formula & space group & case & theory & lattice constant a [Å] & lattice constant b [Å] & lattice constant c [Å] & density [g/cm³] & mean distance to the nearest neighbour [Å] & shortest distance from Ti to its first shell of neighbours [Å] \\
\hline
WTiO4 & Cmmm & +0.5% uniaxial strain along [001] & PBEsol & 6.621 & 6.848 & 2.855 & 7.587 & 1.971 & 1.967 \\